{"compound": "bare Cu(111)", "system": "adsorbed product of the step H2O → OH* + H* (H2O dissociates at a bond to H), coverage 1.14 per nm²", "method": "r²SCAN on r²SCAN+rVV10 geometries", "remark": "the product may have lower forms", "work function after adsorption [eV]": 4.40}